Calculations on the splitting of adsorbed CF into adsorbed carbon and fluorine atoms on the ruthenium (0001) surface already carrying 5.9 nitrogen atoms per square nanometer (cell cross-section 1.02 nm^2) with harmonic transition-state theory on RPBE//rev-vdW-DF2 yield a log10 of the forward rate constant in s⁻¹ (200 °C) of -4.9, a log10 of the forward rate constant in s⁻¹ (300 °C) of -1.8, a log10 of the forward rate constant in s⁻¹ (400 °C) of 0.4 and a log10 of the backward rate constant in s⁻¹ (300 °C, per site at unit coverages) of 3.0.
Calculations on the reaction Rh(MeCp)(chd)* → Rh(chd)* + (MeCp)* on Rh(111) precovered with 7.6 CO per nm² (1.57 nm² cell, chd: 1,3-cyclohexadiene) with harmonic transition-state theory on rev-vdW-DF2 (remark: this method missed its lab check on clean surfaces' barriers; the saddle is mainly another motion than the bond's breaking; may be too fast, as any rise to the separated fragments isn't counted) yield a log10 of the forward rate constant in s⁻¹ (200 °C) of 8.3, a log10 of the forward rate constant in s⁻¹ (300 °C) of 9.0 and a log10 of the forward rate constant in s⁻¹ (400 °C) of 9.5.